First-principles data

Compound & Symmetry & Case & Method & Result \\
\hline
quartz-type germania & - & H$_{\mathrm{i}}$-V$_{\mathrm{Ge}}$, C1-symmetric defect with net charge 0 & DFT (r2SCAN) & bond length r(H–O) in the defect centre 0.971 Å; H···A distance (A = nearest acceptor faced by the defect H, here O) 2.008 Å; length of the defect's O-O bond 1.470 Å; net spin magnetic moment 1 μB \\
cubic yttria & Ia$\bar{3}$ & H$_{\mathrm{i}}$-Si$_{\mathrm{Y}}$, C1-symmetric defect with net charge +2 & RPBE at r²SCAN's lattice & bond length r(H–O) in the defect centre 0.995 Å; H···A distance (A = nearest acceptor faced by the defect H, here O) 1.749 Å; mean Si–O distance (defect Si to 4 O neighbours) 1.698 Å \\